Calculated properties

Crystal & Symmetry & System & Functional & Remark & Result \\
\hline
Ru(0001): RuO(acac)* -> RuO* + acac* & - & acac: acetylacetonate & rev-vdW-DF2 & this method puts whole depositions too far uphill & reaction energy (each species adsorbed separately) 0.06 eV \\
O interstitial in amorphous In-Ga-O (In:Ga = 2:1) & - & at a site where it rests at charge 0 as a peroxide ion, with O bonded to In at 2.14 Å, In at 2.15 Å, and O bonded to In at 2.27 Å, In at 2.28 Å, In at 2.63 Å, Fermi level at the conduction band minimum, against ½O2 & DD-PBE0 & a learned potential made the glass; not checked against measurements, and a related check on crystals missed; a single hole may be bound too weakly; one site in one model; a lower form of another sort isn't counted & formation energy (charge -1) 0.42 eV \\
Mo_6 cluster on the clean GaN(101̄0) surface & - & lowest total energy among the structures sampled, no cluster-surface reaction & r2SCAN+rVV10 & this method missed its lab check; a larger cell may hold a lower, longer shape; the flat form isn't level & binding energy per atom against isolated adatoms (positive if bound) 1.48 eV; energy to detach one atom as an isolated adatom 2.08 eV; energy per atom relative to the bulk metal 1.89 eV; binding energy per atom against free atoms (positive if bound) 4.09 eV \\
the gas-phase reaction CH3CH(CH3)CHC(CH3)CH3 → CH3C(CH3)CHC(CH3)CH3 + H & - & - & a collision-limit estimate on ωB97M(2)//PBE0-D3(BJ) with Lindemann falloff & not checked against measurements & log10 of an upper bound on the rate constant in s⁻¹ (300 °C, in 100 Pa of N2) -15.7 \\
GaAs & F4̄3m, cubic & (100) biaxial tension, equal in-plane strains, zero out-of-plane normal stress & DFT-PBEsol & not checked against measurements & ideal biaxial strength (first peak of the true stress) 9.26 GPa; engineering biaxial strain at the peak stress 16 % \\
pristine InP(110) after adsorption of 0.7 HBr/nm² & - & in-plane supercell area: 1.47 nm2 & r2SCAN+rVV10 & from a provisional projection & mean Br-In ICOHP (added Br bonded to 1 In) -5.11 eV; mean Br-In bond order ICOBI (added Br bonded to 1 In) 0.84 \\
α-cristobalite SiO₂(101) slab terminated by 4.9 single Si–OH groups per nm² of surface & - & etch step (*O)3SiF + HBr(g) → (*O)2SiBrF + *OH (HBr breaking the Si-O back bond), lateral cell size: 1.63 nm² & HSE06-D3(BJ)//r2SCAN+rVV10 & r2SCAN+rVV10 missed its lab check on barriers & activation barrier (from the adsorbed state) 1.38 eV; transition-state energy (relative to the separated reactants) 1.02 eV; reverse barrier 0.19 eV \\
sinoite (Si₂ON₂) & - & Ga replacing Si (Ga_Si) & hybrid DFT (HSE06) & - & distance from the Ga atom to its nearest neighbour, O (charge +1) 1.75 Å; displacement of the Ga atom from the lattice site (charge +1) 0.16 Å; distance from the Ga atom to its nearest neighbour, O (charge 0) 1.78 Å; displacement of the Ga atom from the lattice site (charge 0) 0.17 Å; distance from the Ga atom to its nearest neighbour, O (charge -1) 1.81 Å; displacement of the Ga atom from the lattice site (charge -1) 0.07 Å \\
oxygen vacancy (V_O) in a-InGaZnO₄ & - & mean over samples, Fermi level at the conduction band minimum, against ½O₂ & HISS & a learned potential made the glass; not checked against measurements & lowest formation energy plus long-range migration barrier (charge +2) 4.60 eV \\
hexagonal La2O3 & P-3m1 & Bi on La's site, in its lowest form at each charge & DD-r2SCAN & not checked against measurements & lowest principal value of the elastic dipole (positive if it expands the crystal) (charge +2, Fermi level at the valence band top) -3.2 eV; middle principal value of the elastic dipole (positive if it expands the crystal) (charge +2, Fermi level at the valence band top) -3.2 eV; highest principal value of the elastic dipole (positive if it expands the crystal) (charge +2, Fermi level at the valence band top) 6.2 eV \\
the gas-phase dissociative ionization e⁻ + NiH2 → NiH⁺ + H + 2 e⁻ & - & - & ωB97M-V//ωB97X-D3(BJ) & not checked against measurements; a ground state's spin is unsure & thermochemical threshold energy at 0 K 10.54 eV \\
scandium-doped wurtzite GaN (16.7% of cation sites) & - & (0001) film, -3% biaxial strain, one Ga₄₀Sc₈N₄₈ SQS & r2SCAN+rVV10 & not checked against measurements & electromechanical coupling kt² 0.9 % \\
Mo & Im3̄m, cubic & Br at a vacancy trap site, exposed to Br₂ gas at 1 bar, equilibrium vacancy population, compound formation suppressed & RPBE on rescaled r2SCAN geometries & not checked against measurements & log10 of the solubility in Br atoms per host atom (100 °C) -51.6; log10 of the solubility in Br atoms per host atom (400 °C) -30.3; log10 of the solubility in Br atoms per host atom (800 °C) -20.3 \\
baddeleyite-type HfO₂ & - & Sn–N defect pair (Sn_Hf–Nᵢ), charge +3, atom: N with 3 O at 1.39 to 1.43 Å, 1 Sn at 2.29 Å and 2 Hf at 2.81 to 2.85 Å, part of the defect & r2SCAN ΔSCF & such values missed their lab check & core-level N 1s binding-energy shift (relative to N on O's site at charge -1) 9.79 eV; initial-state part of the N 1s shift (relative to N on O's site at charge -1) 9.14 eV; final-state (screening) part of the N 1s shift (relative to N on O's site at charge -1) 0.65 eV \\
gas-phase dissociative ionization e⁻ + Sn(vinyl)3 → Sn(vinyl)2⁺ + C2H3 + 2 e⁻ & - & - & r2SCAN-D4//ωB97X-D3(BJ) & not checked against measurements & thermochemical threshold energy at 0 K 9.38 eV \\
Zn and Hf co-doped wurtzite GaN (8.33% and 8.33% of cation sites, respectively) & - & fully relaxed, single Ga₄₀Zn₄Hf₄N₄₈ SQS & hybrid DFT (HSE06) & not checked against measurements & static permittivity perpendicular to c (at fixed strain) 9.81; static permittivity along c (at fixed strain) 12.37 \\